Simulation summary

crystal & symmetry & case & functional & remark & result \\
\hline
Al4Sb3As & P-43m & Pd on Al's site, an ordered alloy & HSE & - & zero-phonon line energy E$_{ZPL}$ for capture of an electron by the defect with charge 0 0.80 eV; relaxation energy for electron capture in charge state 0 0.17 eV; mean phonon energy E$_{ph}$ for capture of an electron by the 0 charge state 22 meV; lower bound on the electron–phonon coupling strength (Huang–Rhys S) for electron capture at defect charge 0 7.9; classical barrier for nonradiative electron capture in the 0 charge state 0.57 eV; emission peak energy for radiative electron capture in charge state 0 0.63 eV \\
HfSiO4 & I41/amd & N on O's site & HSE & not checked against measurements & zero-phonon line energy E$_{ZPL}$ for capture of an electron by the defect with charge 0 4.65 eV; relaxation energy for electron capture in charge state 0 1.37 eV; mean phonon energy E$_{ph}$ for capture of an electron by the 0 charge state 70 meV; lower bound on the electron–phonon coupling strength (Huang–Rhys S) for electron capture at defect charge 0 19.5; classical barrier for nonradiative electron capture in the 0 charge state 1.96 eV; emission peak energy for radiative electron capture in charge state 0 3.28 eV \\
rhombohedral BaTiO3 & R3m & Pd on Ba's site & r2SCAN with HSE06 band edges & a charge may not be stable & zero-phonon line energy E$_{ZPL}$ for capture of an electron by the defect with charge +1 2.58 eV; relaxation energy for electron capture in charge state +1 0.89 eV; mean phonon energy E$_{ph}$ for capture of an electron by the +1 charge state 62 meV; lower bound on the electron–phonon coupling strength (Huang–Rhys S) for electron capture at defect charge +1 14.4; classical barrier for nonradiative electron capture in the +1 charge state 0.81 eV; emission linewidth at 300 K for electron capture by the +1 charge state 0.60 eV \\
Zn$_{4}$SeS$_{3}$ & P$\bar{4}$3m & nitrogen at an interstitial site, ordered alloy & HSE & a lower state may be missing; this method missed its lab check on levels & zero-phonon line energy E$_{ZPL}$ for capture of an electron by the defect with charge +1 2.09 eV; relaxation energy for electron capture in charge state +1 0.67 eV; mean phonon energy E$_{ph}$ for capture of an electron by the +1 charge state 69 meV; classical barrier for nonradiative electron capture in the +1 charge state 0.75 eV; emission peak energy for radiative electron capture in charge state +1 1.42 eV; emission linewidth at 300 K for electron capture by the +1 charge state 0.54 eV \\